DFT results

HSE06-D3(BJ)//r²SCAN+rVV10 run on bare anatase TiO2(101), reaction Ti(CH3COO)2* + CH3COOH(g) → Ti(CH3COO)3* + H* (on O) at a top Ti atom (originally bonded to 5 O), 1.55 nm² cell (remark: not checked against measurements; a state may be metastable) finished: reaction energy of the ligand's uptake = -0.94 eV